## the reaction SiHCl3* → SiHCl2* + Cl* on Ni/Si-terminated NiSi(111) precovered with 1.9 Me-amd per nm², 1.54 nm² cell, Me-amd: N,N'-dimethylacetamidinate
RPBE//rev-vdW-DF2 results
remark: the layer rearranges into a higher form than its reference, and a lower one may exist; the search may have missed a lower arrangement of the layer; the path may rise further; only an estimate, as no saddle converged
reverse reaction barrier with respect to separately adsorbed products: 2.97 eV
transition-state energy referenced to the vapor-phase reactant: 1.27 eV

## amorphous gallium-zinc oxide (1:1 Ga:Zn), O atom (bonded to 4 Zn; 3.72 Å from the defect) at interstitial H (charge +1; as a hydroxyl; nearest metals Zn at 2.4 Å, Zn at 2.5 Å, Zn at 2.5 Å, Ga at 3.0 Å and Zn at 3.0 Å)
r2SCAN results
remark: such values missed their lab check; a learned potential made the glass
C_Q(¹⁷O): 1.57 MHz
quadrupolar asymmetry parameter η_Q: 0.82

## Si(100)-(2×1), with one F on each dimer atom, one impact of a neutral 25 eV Cl atom, incident along the normal, on a line that passes 1.31 Å from Si 2.5 Å below the top and 0.63 Å from Si 3.9 Å below the top, slab at 0 K
r2SCAN molecular dynamics results
remark: one trajectory, not a mean
final E_k(remaining atoms) at t = 377 fs: 5.55 eV
final ΔE_pot (t = 377 fs): 9.16 eV
energy transferred to the surrounding solid, modelled by damping, over the full 377 fs trajectory: 10.10 eV

## a single Ag adatom on bare InP(110)
r2SCAN+rVV10 results
remark: this method missed its lab check on barriers
ΔE_hop, easy direction: 0.266 eV
second-lowest directional hopping barrier for surface diffusion: 0.902 eV

## reaction of [AsO2(H3SiO4)(OH)]⁻ with H4SiO4 in water to give [AsO2(H3SiO4)2]⁻ and H2O, ligand, in any protonation state: silicate
ωB97M-V/SMD//B3LYP-D4 with no outer waters results
remark: not checked against measurements, and ωB97M-V/SMD's mean absolute error on binding constants is 9.3 log units
base-10 logarithm of the equilibrium constant at 25 °C: -1.0
standard Gibbs free energy change for the reaction at 25 °C: 5.6 kJ/mol

## amorphous indium-gallium oxide (3:1 In:Ga), O atom (bonded to 2 In and 1 Ga; 2.78 Å from the defect) at an O vacancy (charge 0; the missing O was bonded to 2 In and 1 Ga; nearest metals In at 1.9 Å, In at 2.1 Å, Ga at 2.1 Å, In at 3.4 Å and In at 3.5 Å)
r2SCAN results
remark: such values missed their lab check; a learned potential made the glass; it may ionize in a larger cell
C_Q(¹⁷O): 5.85 MHz
quadrupolar asymmetry parameter η_Q: 0.23

## gaseous MoCl5(hmds), name: (bis(trimethylsilyl)amido)pentachloromolybdenum
ωB97X-D3(BJ) results
Hirshfeld charge of the molybdenum atom: 0.73 e
minimum Hirshfeld atomic charge q(Cl): -0.18 e
maximum Hirshfeld partial charge among the Cl atoms: -0.15 e
Hirshfeld charge on the hexamethyldisilazide ligand: 0.11 e

## Co in Fm-3m, no. 225, (354)-oriented surface, off-cut from (111), not reconstructed
LDA on rescaled PBEsol geometries results
remark: not checked against measurements
E_surf: 3.02 J/m²
experiment: Co (Fm-3m): mean surface energy = 1.95 J/m² (solid at melting point)